Calculated properties

interstitial O near the interface of SiO2 on the polar faces of GaN, 0.8 Å into the amorphous SiO2 from interface 1, the Ga face, (0001), of GaN against SiO2, bonded to 2 Ga + 1 Si at charge +1, bonded to 1 Ga + 1 Si at charge -2; r²SCAN (remark: one site in one model; shallow levels aren't counted; the defect moves or rebonds away from this site); charge state with minimum formation energy at the GaN VBM: 0.00 e; q (E_F at GaN CBM): -2 e